Simulation summary

Task: estimate the r²SCAN+rVV10 result for a free-standing (101)-oriented anatase TiO2 film (I41/amd, 6 cation layers thick) (1 Al (on Ti) + 1 H (interstitial) per 39 Å² 2×1 cell, clean faces, dopants in the first cation layer) (remark: this method missed its lab check).
Answer: segregation energy relative to the film center (negative = favorable) -0.415 eV per Al

Task: estimate the r²SCAN on r²SCAN+rVV10 geometries result for a vacuum-separated ZrO2 (111) slab containing 6 cation layers and constructed from the monoclinic structure (space group P21/c) (Al-doped in the first subsurface cation layer, 2 Al on Zr sites and 1 oxygen vacancy per 49 Å², unpassivated) (remark: the same calculation in r2SCAN+rVV10 missed its lab check).
Answer: segregation energy relative to the film center (negative = favorable) -0.486 eV per Al

Q: What does PBEsol on r²SCAN+rVV10 geometries give for an antipolar o-HfO2 (001) film (Pbca, freestanding, 6 cation layers thick) (Miller indices referred to the 10.0 × 5.2 × 5.0 Å cell, unpassivated, 1 Al_Hf + 1 H_i per 52 Å² surface cell, dopants in the outermost cation layer) (remark: the same calculation in r2SCAN+rVV10 missed its lab check)?
A: The segregation energy relative to the film center (negative = favorable) is -1.927 eV per Al.